{"formula": "BiSbF", "sg": "C2/m", "xc": "r²SCAN+rVV10", "E_f [eV per atom]": -1.1}
{"formula": "Sr3Tc4O12", "sg": "R-3m", "case": "(10-14) surface", "xc": "DFT-r2SCAN", "specific surface energy [J/m2]": 1.2}
{"formula": "magnesium beryllium hydride (MgBeH4)", "sg": "Cmcm", "xc": "r²SCANh", "E_f [eV per atom]": -0.2}
{"formula": "manganese iron osmium oxide (Mn2FeOsO6)", "sg": "R3", "xc": "r²SCAN+U", "largest atomic magnetic moment [μ_B]": 4.02, "saturation magnetization [T]": 0.21, "FM stabilisation energy against the most favourable competing order [meV per magnetic atom]": -242.4}
{"formula": "MgMoO3", "sg": "Cc", "xc": "r²SCAN+U", "calculated minimum vertical gap between the valence and conduction bands [eV]": 1.45}
{"formula": "ZrRu2O6", "sg": "P21/c", "xc": "DFT-r2SCAN", "density ρ [g cm⁻³]": 6.56, "E_compound − E_competing phases [meV per atom]": 51, "cohesive energy per atom [eV per atom]": 5.92, "DOS at E_F [per eV per atom]": 0.26}
{"formula": "zirconium germanide (Zr2Ge)", "sg": "I4/mcm", "xc": "DFT-r2SCAN", "net spin moment [μB per atom]": 0.0}
{"formula": "GeSi2O6", "sg": "P42/mnm", "xc": "DFT-r2SCAN", "E_f [eV per atom]": -2.5}
{"formula": "CoZn intermetallic", "sg": "P-6m2", "xc": "DFT-r2SCAN", "density ρ [g cm⁻³]": 8.55, "cohesive energy per atom [eV per atom]": 3.06, "DOS at E_F [per eV per atom]": 0.586}
{"formula": "nickel oxide (Ni9O10)", "sg": "P-1", "xc": "r²SCAN+U", "K_0 [GPa]": 189}
{"formula": "CaFe4V2O12", "sg": "P63/mmc", "xc": "r²SCAN+U", "largest atomic magnetic moment [μ_B]": 3.81, "saturation magnetization [T]": 0.00, "FM stabilisation energy against the most favourable competing order [meV per magnetic atom]": -220}
{"formula": "YSe2F", "sg": "Cmcm", "xc": "r²SCAN+rVV10", "density ρ [g cm⁻³]": 5.26, "E_compound − E_competing phases [meV per atom]": 285, "cohesive energy per atom [eV per atom]": 4.82}